fluorinated bixbyite Y2O3(111) at 9.3 F/nm², etch step *YF2 + *O + HF(g) + H2O(g) → *YF2-F + *O-H + H2O(g) (HF splitting its H-F bond over YF2 and O, with H2O as the proton's relay), initial-state d(Y–O) = 2.20, 2.22, 2.28, 2.33 Å, d(Y–F) = 2.29, 2.38 Å, 1.94 nm² surface cell by r2SCAN+rVV10 (remark: not checked against measurements; the surface has many forms, and lower ones may exist) → simultaneous adsorption energy of both reactant molecules (below zero when bound) -1.37 eV, reaction energy ΔEr (free reactants → free products) -1.62 eV, relative energy of the adsorbed product state (separated reactants = 0) -2.23 eV, energy required to desorb the volatile reaction product 0.61 eV
elementary step Si2Cl6* → SiCl2SiCl3* + Cl* on the Si termination of NbSi2(10-12) at 5.2 nm⁻² I precoverage, surface cell area 1.53 nm² by harmonic transition-state theory on RPBE//rev-vdW-DF2 (remark: DFT didn't follow the whole path; may be too fast, as any rise to the separated fragments isn't counted; the reactant is unbound in this method, so this means little) → log10(kf/s⁻¹) at 200 °C -10.3, log10(kf/s⁻¹) at 300 °C -6.4, log10(kf/s⁻¹) at 400 °C -3.7
CH2CNCH2* → CH2NCCH* + H* on Al/Cu-terminated η2-CuAl(001) (axes b < c < a) by r2SCAN+rVV10//rev-vdW-DF2 (remark: not checked against measurements) → ΔEr (each adsorbed species calculated separately) 0.53 eV
subsurface F interstitial in Ru(10-11), F coverage of 1.5 atoms/nm², most favorable site 2.15 to 4.3 Å beneath the surface by rev-vdW-DF2 (remark: metastable, as a structure with a displaced host atom lies lower) → maximum relaxation distance of any host atom 0.55 Å, host strain energy E_strain 2.95 eV
SiH4(a) → SiH3(a) + H(a) on the Rh(211) surface with a preadsorbed chlorine density of 5.6 atoms/nm², surface cell area 1.07 nm² by rev-vdW-DF2 (remark: this method missed its lab check on clean surfaces' barriers; an adsorbed state may be short-lived; only a state on top of the layer, and a chemisorbed one may have been missed; it may split as it lands; no saddle, as the path falls straight to the products; the top lies below the separated reactants or products) → maximum energy along the proposed reaction path, relative to the adsorbed reactant -0.07 eV
amorphous gallium zinc oxide with an atomic Ga:Zn ratio of 5:1, O atom (neighbours Ga at 1.86 Å (which has 4 O), Ga at 1.90 Å (4 O), Ga at 1.94 Å (3 O); 2.88 Å from the defect) at an O vacancy with one H 2.2 Å away (charge -1; as H on metal; the missing O was bonded to 2 Ga and 1 Zn; the metals nearest to the vacant site are Ga at 1.6 Å, Ga at 1.7 Å, Zn at 2.4 Å, Ga at 3.0 Å and Ga at 3.1 Å) by r2SCAN (remark: such values missed their lab check; a learned potential made the glass; metals trap two of the electrons) → ¹⁷O C_Q 5.52 MHz, quadrupole asymmetry parameter η 0.44
bilayer of a-Al2O3 on top of a-SiO2, O vacancy (charge +2; 0.5 Å into the amorphous Al2O3 from the interface; nearest its centre are O at 1.6 Å, Al at 1.8 Å and O at 2.1 Å) in a stack by PBEsol on HSE06 geometries (remark: atoms' shifts narrowly missed their lab check; one small model of the interface; includes a wider rearrangement of the stack) → initial-state shift in the 1s binding energy of one oxygen atom caused by the defect centered 2.8 Å away 0.02 eV, initial-state shift in the 1s binding energy of one oxygen atom caused by the defect centered 3.0 Å away 1.30 eV, initial-state shift in the 1s binding energy of one oxygen atom caused by the defect centered 3.1 Å away 0.43 eV, initial-state shift in the 1s binding energy of one oxygen atom caused by the defect centered 3.2 Å away 0.69 eV, initial-state shift in the 2p binding energy of one aluminum atom caused by the defect centered 3.2 Å away 0.88 eV, initial-state shift in the 2p binding energy of one silicon atom caused by the defect centered 3.4 Å away 0.19 eV
H_i close to the Si(001)–HfSiO4 boundary, 0.6 Å into the Si from interface 1, the upper (001) face of Si against HfSiO4, bonded to 1 O at charge +1, bonded to 2 Hf at charge -1 by TASK (remark: one site in one model; its depth differs with its charge; the same calculation in HSE06 missed its lab check) → effective correlation energy U (negative for negative-U behavior), charge state 0 -1.48 eV
cubic HfN (hafnium mononitride) (Fm-3m, no. 225), vacancy-assisted K migration, on the Hf sublattice, in a pair with one Hf vacancy by RPBE on r2SCAN geometries (remark: not checked against measurements; activation energies built on it missed their lab check) → 3D migration barrier 4.20 eV, highest transition-state energy among the impurity hops, referenced to the ground-state impurity–vacancy complex 2.59 eV
α-cristobalite SiO2(101) surface with 4.9 single silanol groups per nm², band of the antisymmetric C-H stretch of CH3 bonded to O (2 modes per cell) at the reacting site after the step O-H* + Hf(MeCp)2Me(OMe) → O-Hf(MeCp)Me(OMe)* + MeCpH, cell area 1.6 nm² by PBEsol (remark: not checked against measurements; the product may have lower forms; rough, from few k-points) → IR band intensity per simulation cell (sum over both field directions parallel to the surface) 19 km/mol
amorphous gallium zinc oxide with an atomic Ga:Zn ratio of 1:5, O atom (of those within 4 Å) whose 1s level changes most at an O vacancy holding one H (charge +1) by r2SCAN ΔSCF (remark: not checked against measurements; a learned potential made the glass; some sites include a lasting rearrangement of the glass) → 1σ of the O 1s CLS (N = 22 sites) 0.52 eV
otherwise hydrogen-terminated 4H-SiC(000-1) surface with steps one bilayer high, reaction H(g) + F* → HF(g) (abstraction by a radical) at a surface Si atom at a step's edge, H adsorbed on a neighbouring Si atom, 2.62 nm² slab cell by ωB97M-V//r2SCAN+rVV10 (remark: r2SCAN+rVV10 missed its lab check on barriers) → Ea (relative to the adsorbed state) 1.76 eV, apparent activation energy (TS relative to the separated reactants) 1.79 eV, reverse activation energy from the adsorbed products 1.24 eV, overall barrier height, largest energy difference between any state and a later, higher one, counting desorption 1.79 eV
the reaction CH4* → CH3* + H* on Si-terminated PtSi(011) (axes b < a < c) precovered with 3.8 CH3 per nm², 1.58 nm² cell by rev-vdW-DF2 → stretched C-H bond length in the TS geometry (bond breaking) 1.39 Å, imaginary frequency of the transition state (magnitude, rigid slab) 1186 cm-1, net atomic Bader charges summed over the adsorbate in the transition state -0.22 e, ZPE correction to the forward barrier -0.12 eV
Ru atom inserted into amorphous Y2O3, EF halfway between the valence and conduction band edges by r2SCAN (remark: not checked against measurements; a learned potential made the glass) → minimum-energy charge state q 2 e
reaction AlH3(N(CH3)3)* → AlH3* + N(CH3)3* on Al/Ni-terminated NiAl(110) precovered with 3.2 PF3 per nm², surface cell area 0.94 nm² by r2SCAN+rVV10//rev-vdW-DF2 (remark: the same calculation in rev-vdW-DF2 missed its lab check on clean surfaces' barriers; no saddle was found on the path; the clean surface's value is doubtful) → adsorbate-induced change in the proposed pathway's maximum energy with respect to the clean surface (gas reference) 0.07 eV
isolated slab with 6 metal-atom layers built from bulk ferroelectric Pca21 ZrO2 in the (001) orientation, polar direction c, strained +1.5% along both in-plane directions, no surface passivation, sides designated by the polarization of the bulk-truncated slab by one-shot HSE06 on r2SCAN+rVV10 orbitals and geometries (remark: not checked against measurements; the film left that phase as it relaxed, and what it became depends on the search; the k-mesh can miss a band edge) → Eea (positively polarised face) 2.85 eV, electron affinity (negative polarization face) 2.85 eV
cubic GaAl3P4 (P-43m, no. 215), Be substituting for Ga, ordered phase of the alloy, optimal growth conditions for incorporation, chemical potentials of -0.23 eV (Be) and -0.56 eV (Ga) relative to their elemental references by r2SCAN with HSE06 band edges (remark: not checked against measurements) → defect formation energy of the +1 charge state for EF at the valence band edge 2.05 eV, defect formation energy of the -1 charge state for EF at the valence band edge 1.47 eV, formation energy ΔEf with the Fermi level at the center of the bandgap 0.31 eV
SiO2 on Si0.75Ge0.25(110) pseudomorphic to Si, Si atom (bonded to 3 Si at 2.32 to 2.33 Å; 0.0 Å from the defect's centre; 0.8 Å into the Si0.75Ge0.25 from the interface) at a Si dangling bond (backed by three Si, a centre of the Pb family) (charge 0; spin moment 1 μB; 0.8 Å into the Si0.75Ge0.25 from the interface) in a stack by HSE06 (remark: one small model of the interface) → ground-state intrinsic atomic orbital charge q_IAO of Si -0.09 e
tetragonal IrO2 (iridium dioxide) (P42/mnm, no. 136), vacancy-assisted Co migration, on the Ir sublattice, in a pair with one Ir vacancy by HSE06 on r2SCAN geometries (remark: not checked against measurements; a lower path may be missing; a hybrid on so coarse a k-mesh is unreliable in a metal; activation energies built on it missed their lab check) → diffusion barrier along [1-10] 4.60 eV
gaseous SnMe3(tBu), name: (tert-butyl)trimethyltin by G0W0@ωB97X-D3(BJ)//ωB97X-D3(BJ) → binding energy of occupied level 1, counted from the highest, with levels of like energy grouped 8.9 eV
gas-phase reaction SiH2(N(CH3)2)(OCH3) + CH3OH → SiH(N(CH3)2)(OCH3)2 + H2 by PW6B95-D3(BJ)//ωB97X-D3(BJ) → ΔH_rxn at 298 K -108.4 kJ/mol
aqueous H2O2 oxidation of Si–H in Si(OSiH3)(SiH3)2-H with NH3 present, a native-oxide-on-silicon cluster model, 3 extra explicit H2O, preassociated etchant at 1 mol/L, multistep oxidation by ωB97M-V/SMD//B3LYP-D4 (remark: this method missed its lab check) → electronic energy of the reactant complex relative to the isolated reactants -28.9 kJ/mol, electronic energy ΔE of transition state 1 (hydrogen transfer and Si–O bond formation) referenced to the free reactants -18.2 kJ/mol, relative electronic energy of the adduct intermediate (separated reactants set to zero) -45.4 kJ/mol, electronic energy of the product complex relative to the isolated reactants -482.7 kJ/mol
amorphous indium zinc oxide with an atomic In:Zn ratio of 5:1, O atom (bonded to 3 In and 1 Zn; 3.41 Å from the defect) at interstitial H (charge -1; as a hydroxyl; nearest metals Zn at 2.2 Å, In at 2.3 Å, In at 2.6 Å, In at 2.8 Å and In at 3.4 Å) by HSE06 on r2SCAN geometries (remark: such values missed their lab check; a learned potential made the glass; it may ionize in a larger cell; metals trap two of the electrons, and in HSE06 such forms are almost never as stable as charge +1) → ¹⁷O C_Q 2.49 MHz
wurtzite AlN(0001) capacitor with short-circuited Pt(111) electrodes, 8 cation planes thick, fcc Pt strained to fit the film, abrupt single-domain model, with 2/3 N added for each outermost cation at its top interface, polarized away from the top interface by r2SCAN+rVV10 (remark: not checked against measurements; an electrode reconstructed; an electrode reconstructed in the reference capacitor; includes any change in the interface's reconstruction) → nitridation energy of the stoichiometric interface (relative to N2 at 0 K, uncorrected) 1.90 eV per N added